DD-PBE0 on HSE06 geometries run on rutile titanium dioxide, Pt_Ti, charge -1, spin 1/2, about D2h symmetry, nucleus: Ti with 6 O at 1.91 to 2.01 Å, 2.95 Å from the atom with the most spin, mean of 2 alike (remark: hardly checked against measurements for such a metal; much of the isotropic part may be the PAW potential's error; the orbital term is left out, and may be large) finished: isotropic ⁴⁷Ti hyperfine coupling a = 1.15 MHz